HSEsol run on caesium metavanadate (space group Pbcm) finished: calculated smallest direct gap = 4.612 eV
DFT (LDA) run on AgAlCd2O4 (space group I-42m), (100) facet, 5.1 Å thin film finished: calculated smallest direct gap = 0.700 eV
HSE12s run on CsS2Yb (space group R-3m) (remark: 4f levels left out) finished: calculated smallest direct gap = 3.738 eV
DFT-HSE06 run on SnGe (space group P63/mmc), (0001) surface, 21.2 Å film, hydrogen-capped finished: calculated smallest direct gap = 0.322 eV